DFT results

* F₈PbSr₃ (Cmmm): DFT (PBE) calculated bandgap energy 5.21 eV
* Mo₃N₄Ti (P2/m): SevenNet-l3i5 (machine-learned potential) formation energy -0.71 eV atom⁻¹
* C₄CrMoW₂ (Pmm2), Pmm2 site ordering, fraction of unlike pairs = 44%: WC calculated bandgap energy 0.00 eV
* Al₃Co₄Fe (P4/mmm), (100) in-plane biaxial strain of +1%: MACE-MPA-0 (machine-learned potential) elastic strain energy 2.112 meV atom⁻¹, mean in-plane stress (negative in compression) 2.889 GPa
* LiNaS₂ (P3m1): HSE06@PBE calculated minimum direct band gap 2.256 eV
* Cd3Cr4O6F6 (I-43m): DFT (r2SCAN) largest single-site spin moment (m_max) 2.960 μ_B
* CaPbNb2O6 (P4/mmm): DFT (PBEsol) mass density 6.821 g/cm^3, average nearest-neighbor distance 2.157 Å, a 4.003 Å, c-axis lattice parameter 8.040 Å, Nb-site bond length averaged over the 6 nearest neighbours 2.005 Å
* hafnium germanate (HfGeO₄) (Cmmm), (001) in-plane biaxial strain of +1%: HSE06@PBE calculated bandgap energy 3.52 eV